native oxide of Co metal (wurtzite CoO(0001) model, 5.7 bridging OH groups per nm²), 3-hexyne adsorbed, 1.40 nm² cell | HSE06-D3(BJ)//r2SCAN+rVV10 (remark: not checked against measurements) | ΔE$_{ads}$ for the molecularly adsorbed state (negative = stable) -0.70 eV
methylated a-SiO$_2$ representing SiOCH, with surface densities of 2.8 nm⁻² for Si-CH$_3$ and 1.4 nm⁻² for OH, tricarbonyl(trimethylenemethane)ruthenium adsorbed on a full inhibitor layer of butyltrihydroxysilane (bound by Si(nBu)(OH)3 → SiC4H11O3* + H*; 2.8 per nm²), less one molecule per cell,, 1.45 nm² cell | optB88-vdW//r2SCAN+rVV10 (remark: not checked against measurements; one patch of a glass that a learned potential made; the slab may have a lower form) | ΔE$_{ads}$ for the molecularly adsorbed state (negative = stable) -1.00 eV
amorphous Si$_3$N$_4$, surface groups: 4.3 NH$_2$/nm² + 4.3 NH/nm², HfCl4 adsorbed on a full inhibitor layer of acetic acid (bound by AcOH + NH2* → C2H3O2* + NH3; 4.3 per nm²), less one molecule per cell,, 1.16 nm² cell | rev-vdW-DF2//r2SCAN+rVV10 (remark: not checked against measurements; one patch of a glass that a learned potential made; the slab has a lower form) | ΔE$_{ads}$ for the molecularly adsorbed state (negative = stable) -1.77 eV
amorphous HfO$_2$ with 6.7 OH per 100 Å² of surface, HfI4 adsorbed on a full inhibitor layer of aniline (bound by aniline + OH* → C6H6N* + H2O; 4.2 per nm²), less one molecule per cell,, 1.19 nm² cell | optB88-vdW//r2SCAN+rVV10 (remark: not checked against measurements; one patch of a glass that a learned potential made) | ΔE$_{ads}$ for the molecularly adsorbed state (negative = stable) -0.87 eV
clean Mo(110), Mo(CO)6 adsorbed on a full inhibitor layer of butanal (bound by butanal → C4H7O* + ½ H2; 5.9 per nm²), 1.54 nm² cell | optB88-vdW//r2SCAN+rVV10 (remark: not checked against measurements) | ΔE$_{ads}$ for the molecularly adsorbed state (negative = stable) -0.60 eV
clean Ru(0001), thiophene adsorbed, 1.01 nm² cell | optB88-vdW//r2SCAN+rVV10 (remark: not checked against measurements) | ΔE$_{ads}$ for the molecularly adsorbed state (negative = stable) -2.44 eV
bare W(110), (cyclopentadienyl)tris(dimethylamido)hafnium adsorbed on a full inhibitor layer of trimethoxy(phenyl)silane (bound by SiPh(OMe)3 → SiC9H13O3* + ½ H2; 1.3 per nm²), 1.48 nm² cell | rev-vdW-DF2//r2SCAN+rVV10 (remark: not checked against measurements) | ΔE$_{ads}$ for the molecularly adsorbed state (negative = stable) -1.03 eV
amorphous Al$_2$O$_3$ with 7.2 OH per 100 Å² of surface, MoO2Cl2 adsorbed on a full inhibitor layer of benzenethiol (bound by PhSH + OH* → C6H5S* + H2O; 2.7 per nm²), less one molecule per cell,, 1.11 nm² cell | r2SCAN+rVV10 (remark: not checked against measurements; one patch of a glass that a learned potential made; the slab has a lower form) | ΔE$_{ads}$ for the molecularly adsorbed state (negative = stable) -1.34 eV